DFT results

Formula & Case & Functional & Remark & n-type Schottky barrier for P away from the electrode relative to P toward it [eV] \\
\hline
TiN/o-Hf$_{0.5}$Zr$_{0.5}$O$_{2}$/TiN stack in short circuit ((001)-oriented Pca2_1 film, Ti-terminated (111) electrodes) & 8 cation planes thick, ordered alloy, rock-salt TiN strained to fit the film, abrupt single-domain model, polarization counted from cubic fluorite, with 1/2 O removed for each outermost cation at its top interface, at the top electrode & RPBE on r2SCAN+rVV10 geometries & the same calculation in r2SCAN+rVV10 missed its lab check; includes any change in the interface's bonding & 0.61 \\
zero-bias MIM junction of FE Hf$_{0.5}$Zr$_{0.5}$O$_{2}$(111) (Pca2_1) with Re(0001) on both sides & 6 cation planes thick, ordered alloy, hcp Re strained to fit the film, abrupt single-domain model, polarization counted from cubic fluorite & PBEsol with a finer k-mesh on r2SCAN+rVV10 geometries & the same calculation in r2SCAN+rVV10 missed its lab check; includes any change in the interface's bonding & -0.13 \\
RuO$_{2}$/o-Hf$_{0.5}$Zr$_{0.5}$O$_{2}$/RuO$_{2}$ stack in short circuit ((001)-oriented Pca2_1 film, O-terminated (100) electrodes) & 8 cation planes thick, ordered alloy, rutile RuO2 strained to fit the film, abrupt single-domain model, polarization counted from cubic fluorite, with 1 O removed for each outermost cation at its top interface, at the top electrode & PBEsol with a finer k-mesh on r2SCAN+rVV10 geometries & the same calculation in r2SCAN+rVV10 missed its lab check; an electrode reconstructed; sensitive to spin; includes any change in the interface's bonding & -0.15 \\
metal-ferroelectric-metal stack of (111)-oriented Pca2_1 ZrO$_{2}$ and Au(111) electrodes at zero bias & 6 cation planes thick, fcc Au strained to fit the film, abrupt single-domain model, polarization counted from cubic fluorite & PBEsol with a finer k-mesh on r2SCAN+rVV10 geometries & the same calculation in r2SCAN+rVV10 missed its lab check; the electrode is strained by up to 6.8%; an electrode reconstructed; includes any change in the interface's bonding & 0.29 \\
(0001)-oriented wurtzite-type Al$_{0.86}$Sc$_{0.14}$N between W-terminated WN(0001) electrodes at zero bias & 8 cation planes thick, ordered alloy with zigzag chains of the rarer cation, NiAs-type WN strained to fit the film, abrupt single-domain model & RPBE on r2SCAN+rVV10 geometries & the same calculation in r2SCAN+rVV10 missed its lab check; includes any change in the interface's bonding & -0.73 \\
zero-bias MIM junction of FE HfO$_{2}$(001) (Pca2_1) with W(110) on both sides & 8 cation planes thick, bcc W strained to fit the film, abrupt single-domain model, polarization counted from cubic fluorite, with 1/2 N added for each outermost cation at its top interface, at the bottom electrode & RPBE on r2SCAN+rVV10 geometries & the same calculation in r2SCAN+rVV10 missed its lab check; includes any change in the interface's bonding & -0.54 \\
zero-bias MIM junction of FE Hf$_{0.5}$Zr$_{0.5}$O$_{2}$(001) (Pca2_1) with Mo(110) on both sides & 8 cation planes thick, ordered alloy, bcc Mo strained to fit the film, abrupt single-domain model, polarization counted from cubic fluorite, with Nb in place of all the outermost cations and 1/2 O added for each outermost cation at its top interface, at the bottom electrode & RPBE on r2SCAN+rVV10 geometries & the same calculation in r2SCAN+rVV10 missed its lab check; includes any change in the interface's bonding & 0.09 \\
shorted MFM stack of RuAl(110)/o-Hf$_{0.5}$Zr$_{0.5}$O$_{2}$(001) (Pca21)/RuAl(110) & 8 cation planes thick, ordered alloy, CsCl-type RuAl strained to fit the film, abrupt single-domain model, polarization counted from cubic fluorite, with 1 O removed for each outermost cation at its top interface, at the top electrode & RPBE on r2SCAN+rVV10 geometries & the same calculation in r2SCAN+rVV10 missed its lab check; a band edge may be pinned at the Fermi level; includes any change in the interface's bonding & 1.03 \\
TiN/o-HfO$_{2}$/TiN stack in short circuit ((001)-oriented Pca2_1 film, Ti-terminated (111) electrodes) & 8 cation planes thick, rock-salt TiN strained to fit the film, abrupt single-domain model, polarization counted from cubic fluorite, with 1/2 O removed for each outermost cation at its top interface, at the top electrode & spin-polarized r2SCAN+rVV10 on geometries relaxed without spin & the same calculation in r2SCAN+rVV10 missed its lab check; electrons in the film probably pin an interface's barrier; includes any change in the interface's bonding & 0.88 \\
a shorted capacitor of wurtzite Al0.75Y0.25N (0001) between Hf-ended HfN(111) electrodes & 8 cation planes thick, ordered alloy with zigzag chains of the rarer cation, rock-salt HfN strained to fit the film, abrupt single-domain model & PBEsol with a finer k-mesh on r2SCAN+rVV10 geometries & the same calculation in r2SCAN+rVV10 missed its lab check; includes any change in the interface's bonding & -0.48 \\
a shorted capacitor of wurtzite Al0.67Sc0.33N (0001) between Ti-ended TiN(111) electrodes & 8 cation planes thick, ordered alloy with zigzag chains of the rarer cation, rock-salt TiN strained to fit the film, abrupt single-domain model, with 1 N removed and 1 O added for each outermost cation at its top interface, at the bottom electrode & LDA on r2SCAN+rVV10 geometries & the same calculation in r2SCAN+rVV10 missed its lab check; the electrode is strained by up to 5.6%; a band edge is near the Fermi level in r2SCAN+rVV10, so carriers may spill into the film; includes any change in the interface's bonding & -1.12 \\
shorted parallel-plate capacitor made of (0001)-oriented WZ Zn$_{0.67}$Mg$_{0.33}$O and (001)-oriented, nickel-terminated NiAl electrodes & 8 cation planes thick, ordered alloy with zigzag chains of the rarer cation, CsCl-type NiAl strained to fit the film, abrupt single-domain model & LDA on r2SCAN+rVV10 geometries & the same calculation in r2SCAN+rVV10 missed its lab check; a band edge is near the Fermi level in r2SCAN+rVV10, so carriers may spill into the film; includes any change in the interface's bonding & -0.39 \\